Simulation summary

formula  system  method  remark  result
Si–O bond cleavage in SiF3-OSi(OH)2F (a cluster model of SiO2) by HF in aqueous solution  associative pathway, 3 additional explicit waters, etchant concentration 1 mol/L  ωB97M-V/C-PCM//B3LYP-D4  this method missed its lab check  free energy of the pre-reaction complex with respect to the isolated reactants at 25 °C 20.4 kJ mol⁻¹; Gibbs free energy difference ΔG at 25 °C of transition state 1 (Si-F formation accompanied by H transfer) with respect to the sum of the isolated reactants 31.2 kJ mol⁻¹; G_rel of the 1st intermediate (adduct, T = 25 °C, referenced to separated reactants) 8.7 kJ mol⁻¹; Gibbs free energy of TS2 (Si–O bond formation with H transfer) relative to the separated reactants at 25 °C 29.2 kJ mol⁻¹; Gibbs free energy of the second intermediate (adduct) relative to the separated reactants at 25 °C 17.9 kJ mol⁻¹; Int3 adduct free energy vs. free reactants (25 °C) 6.8 kJ mol⁻¹
neutral aqueous hydrolysis of SiH2(SiH3)-H (a molecular model of silicon) at the Si–H bond  neat H₂O, direct path not via an adduct, 3 added explicit H₂O  LC-ωPBE-D3(BJ)/SMD//B3LYP-D4  this method missed its lab check  free energy of the pre-reaction complex with respect to the isolated reactants at 25 °C 18.7 kJ mol⁻¹; free energy barrier measured from the isolated reactants at 25 °C for forming Si–O and breaking Si–H with 4 H transfers 127.1 kJ mol⁻¹; Gibbs free energy change from the separated reactants to the product complex at 25 °C -30.6 kJ mol⁻¹
reaction in which peracetic acid oxidizes the Si–Ge bond of the SiGe model cluster SiF3–GeH3 in water  with 3 extra water molecules treated explicitly, 1 mol L⁻¹ etchant, oxidation via a multistep mechanism  ωB97M-V/C-PCM//B3LYP-D4  this method missed its lab check  free energy of the pre-reaction complex with respect to the isolated reactants at 25 °C 30.6 kJ mol⁻¹; Gibbs free energy difference ΔG at 25 °C of transition state 1 (Si-O formation accompanied by H transfer) with respect to the sum of the isolated reactants 42.3 kJ mol⁻¹; ΔG(INT) vs. separated reactants (adduct, 25 °C) 39.6 kJ mol⁻¹; Gibbs free energy of TS2 (Ge–O bond formation, Si–Ge and O–O bond cleavage, H transfer) relative to the separated reactants at 25 °C 61.5 kJ mol⁻¹; Gibbs free energy change from the separated reactants to the product complex at 25 °C -450.1 kJ mol⁻¹
Si-H cleavage reaction between the HF2⁻ anion and SiGe in aqueous media (cluster model: Si(GeH3)F2-H)  associative pathway, 3 additional explicit waters, etchant concentration 1 mol/L  PBE0-D3(BJ)/SMD//B3LYP-D4  this method missed its lab check  free energy of the pre-reaction complex with respect to the isolated reactants at 25 °C 30.2 kJ mol⁻¹; G_rel of the 1st intermediate (adduct, T = 25 °C, referenced to separated reactants) 2.5 kJ mol⁻¹; Gibbs free energy of TS2 (Si–F bond formation with H transfer) relative to the separated reactants at 25 °C 30.6 kJ mol⁻¹; Gibbs free energy of the second intermediate (adduct) relative to the separated reactants at 25 °C 24.5 kJ mol⁻¹; Gibbs energy of the third transition state relative to the separated reactants (Si-H breaks and H transfer, 25 °C) 28.1 kJ/mol; Gibbs free energy change from the separated reactants to the product complex at 25 °C -97.8 kJ mol⁻¹
wet-etch step in which aqueous OH⁻ cleaves the Si-Si bond of the Si(OSiH3)2(SiH3)-SiH3 cluster representing the silicon underlying the native oxide  associative pathway, 3 additional explicit waters, etchant concentration 1 mol/L  ωB97M-V/SMD//B3LYP-D4  this method missed its lab check  free energy of the pre-reaction complex with respect to the isolated reactants at 25 °C 36.1 kJ mol⁻¹; G_rel of the 1st intermediate (adduct, T = 25 °C, referenced to separated reactants) -1.8 kJ mol⁻¹; Gibbs free energy of TS2 (Si–Si bond cleavage) relative to the separated reactants at 25 °C 4.7 kJ mol⁻¹; ΔG of the second intermediate vs. separated reactants (bond broken, new group bound to the center, 25 °C) -18.6 kJ mol⁻¹; relative Gibbs energy of the third transition state (hydrogen transfer, 25 °C, separated reactants = 0) -17.3 kJ mol⁻¹; Gibbs free energy change from the separated reactants to the product complex at 25 °C -136.1 kJ mol⁻¹
Si–O scission (cluster: Si(CH3)3-OSiH3, model for: low-k SiCOH, etchant: aq. F⁻)  associative pathway, 3 additional explicit waters, etchant concentration 1 mol/L  DLPNO-CCSD(T)/CBS//B3LYP-D4 plus ωB97M-V/SMD solvation  this method missed its lab check  free energy of the pre-reaction complex with respect to the isolated reactants at 25 °C 38.4 kJ mol⁻¹; ΔG‡(TS1) vs. separated reactants (Si–F formation, 25 °C) 93.5 kJ mol⁻¹; ΔG(INT) vs. separated reactants (adduct, 25 °C) 80.4 kJ mol⁻¹; Gibbs free energy of TS2 (Si–O bond cleavage) relative to the separated reactants at 25 °C 87.9 kJ mol⁻¹; Gibbs free energy change from the separated reactants to the product complex at 25 °C 55.2 kJ mol⁻¹
aqueous-phase acidic hydrolysis of the silicon–nitrogen bond by H3O⁺ in silicon nitride modeled as the Si(NH2)3-NHSiF3 cluster  associative pathway, 3 additional explicit waters, etchant concentration 1 mol/L  PBE0-D3(BJ)/SMD//B3LYP-D4  this method missed its lab check  free energy of the pre-reaction complex with respect to the isolated reactants at 25 °C -20.8 kJ mol⁻¹; G_rel of the 1st intermediate (adduct, T = 25 °C, referenced to separated reactants) -22.7 kJ mol⁻¹; relative Gibbs energy of TS2 (3 H transfers, 25 °C, separated reactants = 0) -11.6 kJ mol⁻¹; Gibbs free energy of the second intermediate (adduct) relative to the separated reactants at 25 °C -68.2 kJ mol⁻¹; Gibbs energy ΔG of transition state 3 (silicon–oxygen bond formation) at 25 °C with respect to the reactants at infinite separation -18.1 kJ mol⁻¹; Int3 adduct free energy vs. free reactants (25 °C) -32.2 kJ mol⁻¹
aqueous cleavage of the Si-O bond of Si(OSi(OH)3)F2-OSi(OH)3 (a cluster model of SiO2) by OH⁻  associative pathway, 3 additional explicit waters, etchant concentration 1 mol/L  r2SCAN-D4/SMD//B3LYP-D4  this method missed its lab check  free energy of the pre-reaction complex with respect to the isolated reactants at 25 °C -55.2 kJ mol⁻¹; Gibbs free energy difference ΔG at 25 °C of transition state 1 (Si-O formation accompanied by H transfer) with respect to the sum of the isolated reactants -33.0 kJ mol⁻¹; ΔG(INT) vs. separated reactants (adduct, 25 °C) -67.0 kJ mol⁻¹; Gibbs free energy of TS2 (Si–O bond cleavage) relative to the separated reactants at 25 °C -19.9 kJ mol⁻¹; Gibbs free energy change from the separated reactants to the product complex at 25 °C -49.6 kJ mol⁻¹
Al-O bond breaking by HF(aq) plus H3O⁺(aq) in Al2O3 modeled as an Al(OH)F(H2O)-OAl(OH)2(H2O) cluster  3 more waters included explicitly, 1 mol dm⁻³ etchant with its components already associated, metal first takes up the new ligand  LC-ωPBE-D3(BJ)/SMD//B3LYP-D4  this method missed its lab check; includes the metal's uptake of water; the metal may hold too few waters; forms with a further bridge, which can be much lower, were left out  free energy of the pre-reaction complex with respect to the isolated reactants at 25 °C -78.4 kJ mol⁻¹; Gibbs free energy difference ΔG at 25 °C of transition state 1 (Al-F formation accompanied by H transfer) with respect to the sum of the isolated reactants -25.6 kJ mol⁻¹; relative free energy of the pre-cleavage intermediate carrying a new non-aqua ligand on the metal (25 °C, sum of isolated reactants set to zero) -89.8 kJ mol⁻¹; Gibbs free energy of TS2 (Al–O bond cleavage) relative to the separated reactants at 25 °C -38.3 kJ mol⁻¹; Gibbs free energy change from the separated reactants to the product complex at 25 °C -66.0 kJ mol⁻¹
Ge–N bond cleavage in Ge(OH)3-NH2 (a cluster model of an oxidized germanium nitride surface) by HF2⁻ in aqueous solution  associative pathway, 3 additional explicit waters, etchant concentration 1 mol/L  r2SCAN-D4/SMD//B3LYP-D4  this method missed its lab check  free energy of the pre-reaction complex with respect to the isolated reactants at 25 °C -2.1 kJ mol⁻¹; ΔG‡(TS1) vs. separated reactants (Ge–F formation, 25 °C) 9.6 kJ mol⁻¹; G_rel of the 1st intermediate (adduct, T = 25 °C, referenced to separated reactants) -39.0 kJ mol⁻¹; ΔG of TS2 vs. separated reactants (Ge–F formation, 25 °C) -10.2 kJ mol⁻¹; Gibbs free energy of the second intermediate (adduct) relative to the separated reactants at 25 °C -42.4 kJ mol⁻¹; relative Gibbs energy of TS3 (Ge-N scission, 25 °C, separated reactants = 0) -11.9 kJ mol⁻¹
aqueous cleavage of the Si-C bond of SiF-CH2 at a corner of the cage Si4(CH2)6, whose other corners bear H (a cluster model of SiC) by water  +3 explicit H2O, pure H2O, associative  PBE0-D3(BJ)/SMD//B3LYP-D4  this method missed its lab check  free energy of the pre-reaction complex with respect to the isolated reactants at 25 °C 20.5 kJ mol⁻¹; ΔG‡(TS1) vs. separated reactants (Si–O formation, 25 °C) 127.1 kJ mol⁻¹; G_rel of the 1st intermediate (adduct, T = 25 °C, referenced to separated reactants) 119.1 kJ mol⁻¹; Gibbs free energy of the second intermediate (adduct) relative to the separated reactants at 25 °C 149.3 kJ mol⁻¹; Gibbs energy of the third transition state relative to the separated reactants (Si-C breaks and H transfer, 25 °C) 187.4 kJ/mol; Gibbs free energy change from the separated reactants to the product complex at 25 °C -51.4 kJ mol⁻¹
water-induced Ge–Si bond scission in aqueous GeF3-SiH3 (a molecular model of SiGe)  +3 explicit H2O, pure H2O, associative  LC-ωPBE-D3(BJ)/SMD//B3LYP-D4  this method missed its lab check  free energy of the pre-reaction complex with respect to the isolated reactants at 25 °C 15.9 kJ mol⁻¹; ΔG(INT) vs. separated reactants (adduct, 25 °C) 10.5 kJ mol⁻¹; Gibbs free energy of TS2 (Ge–Si bond cleavage with 2 H transfers) relative to the separated reactants at 25 °C 187.4 kJ mol⁻¹; Gibbs free energy change from the separated reactants to the product complex at 25 °C -1.9 kJ mol⁻¹